compound & symmetry & system & theory & ¹¹⁵In nuclear quadrupole coupling constant [MHz] & net spin within the atom's Voronoi cell [electrons] \\
\hline
bixbyite indium(III) oxide & Ia-3, no. 206 & Al_In-Ga_In pair, charge +1, spin 1/2, on the In site with 6 O at a mean 2.18 Å and the In site with 6 O at a mean 2.19 Å, about C1 symmetry, nucleus: In with 6 O at 2.12 to 2.35 Å, 2.35 Å from the atom with the most spin & DD-PBE0 on HSE06 geometries & 186 & -0.004 \\